First-principles data

monoclinic Zn$_{3}$Pt$_{2}$Mg$_{2}$ (space group C2/m) / r2SCAN meta-GGA / volume per atom 15.1 Å^3/atom